compound & space group & method & imaginary part of the interband dielectric function at 3 eV & imaginary part of the interband dielectric function at 5 eV \\
\hline
CdSnGeAsP & P1 & DFT-r2SCAN & 18 & 11 \\